Simulation summary

DFT-HSE06 gives the Ca(Ga)–In(Ga) pair in GaN (charge 0, spin 1/2, about C1 symmetry, nucleus: Ga with 4 N at 1.92 to 1.95 Å, 1.95 Å from the atom with the most spin) a quadrupole coupling eQVzz/h of ⁶⁹Ga of 21.0 MHz, a field-gradient asymmetry η of 0.27, a net spin on the atom (in its Voronoi cell) of -0.008 electrons, a net s spin on the atom (in its PAW sphere) of -0.006 electrons, a net p spin on the atom (in its PAW sphere) of -0.012 electrons and a net d spin on the atom (in its PAW sphere) of 0.008 electrons.